DFT results

Formula	Case	Theory	Remark	FS energy referenced to the separated reactants, neutral site and gas-phase NH3 [eV]
regular Al–O bond near the Al2O3/As-terminated In0.5Ga0.5As(001) interface	1.0 Å into the amorphous Al2O3 from interface 1, the upper As-terminated (001) face of In0.5Ga0.5As against Al2O3, total charge 0, reaction: Al-O + NH3 → Al-NH2 + H-O	HSE06	one path at one site in one model; the bonds that change differ from those named; an end point may not be fully relaxed; the products have a lower arrangement; not checked against measurements	2.12